Simulation summary

r²SCAN predicts that TiCo4Ga in F-43m (remark: doubtful) has a formation energy of -0.2 eV per atom.
HSE predicts that Cu2Al in #139 (constrained to the Au2Al lattice) (remark: without LO-TO splitting) has a highest zone-center phonon of 144 cm⁻¹.
DD-r2SCANH gives Mg2Cd3S4Se in #44 (constrained to the Mg2Zn3S4Se lattice) a calculated smallest direct gap of 3.831 eV.
HSE predicts that CdZn2S3 in #9 (at a pressure of 4 GPa) has a calculated band gap of 3.0 eV.
HSE06+D3(BJ) gives HfSn2S4Se2 in #8 a volume of 23 Å³ per atom.
r2SCAN+rVV10 gives Cs2CaZn2Se3S in #8 (remark: doubtful) a hole mass (harmonic mean over directions) of 0.710 m_e.
r²SCAN gives KRb3Pd2H4 in #38 a hole mass (harmonic mean over directions) of 1.691 m_e, a highest zone-centre vibration of the computed cell of 1681 cm⁻¹ and an energy of mixing from Rb2PdH2 and K2PdH2 in the I4/mmm structure of 3.850 meV/atom.
GGA-PBEsol predicts that Al3W2V in P4/mmm (on the lattice of Ta3W2V) has a lowest optical phonon at the zone centre (negative if imaginary) of 25.24 cm⁻¹.